Calculated properties

| Compound | Space group | Case | Theory | Calculated energy gap [eV] | experimental value |
|---|---|---|---|---|---|
| intermetallic Ti5In4Ga | No. 123 | - | WC | 0.00 | - |
| C3H10Cl2N2O4 | No. 2 | - | optB86b-vdW | 5.44 | - |
| In2O3 (indium oxide) | No. 12 | P = 8 GPa | HSE06 | 2.33 | In2O3 (Ia-3) at ambient pressure: band gap 2.61 eV |
| YHfNO2 | I212121 | at 20 GPa | PBEsol | 2.48 | - |